Computed values

Ti6NiIn in Pm-3 (at 1.5 GPa) was studied in HISS, where its calculated VBM–CBM gap equals 0.00 eV.

tetragonal Al$_{2}$Ga$_{2}$Lu in I4/mmm was studied in r²SCAN+D3(BJ), where its calculated VBM–CBM gap equals 0.00 eV.

C14H8S2 in P21/c (at 8 GPa) was studied in rVV10 (remark: doubtful: the cell isn't fully relaxed), where its reciprocal of the direction-averaged inverse hole effective mass equals 1.222 mₑ.

Within DFT-r2SCAN, tetragonal BiCa$_{2}$OSbSr$_{2}$ in I4mm is found to have a calculated lowest direct band-gap energy E$_{dir}$ of 1.263 eV.

Within BLYP+SOC, hexagonal InPtU in P$\bar{6}$2m is found to have a calculated VBM–CBM gap of 0.00 eV.

Within GLLB-SC, monoclinic O$_{2}$Sr in C2/c ([010]–[001] shear strain: +2.25%) (remark: doubtful: the differences between the cells may be largely numerical noise or rounding) is found to have a reciprocal of the direction-averaged inverse hole effective mass of 2.208 mₑ.

Within mBJ, monoclinic AgHgKS$_{2}$ in C2/m (remark: doubtful) is found to have a reciprocal of the direction-averaged inverse hole effective mass of 0.652 mₑ.

Within DFT-r2SCAN, orthorhombic AlCuTi$_{2}$ in Pmmm (under an applied pressure of 8 GPa) is found to have a calculated VBM–CBM gap of 0.00 eV.

Within BEEF-vdW, trigonal MoSSe$_{2}$TeW in P3m1 (biaxial ε$_{∥}$ = +2%, (0001) plane) is found to have an elastic strain energy of 9.761 meV atom⁻¹ and an average in-plane stress (tensile positive) of 3.475 GPa.

rhombohedral F$_{6}$KRh in R$\bar{3}$ (biaxial ε$_{∥}$ = +2%, (10$\bar{1}$0) plane) was studied in TM, where its largest local magnetic moment (spin contribution) equals 1.179 μ_B.

Within MVS, cubic Al$_{2}$RuTi in F$\bar{4}$3m (biaxial ε$_{∥}$ = +0.75%, (111) plane) (remark: doubtful) is found to have a m$_{e}$* of 0.49 mₑ.

monoclinic Al$_{3}$AsN$_{3}$Sb in Cm was studied in DFT-HSE06, where its density of electronic states g(E) within roughly 0.2 eV on either side of the Fermi level equals 0.049 states/eV per atom.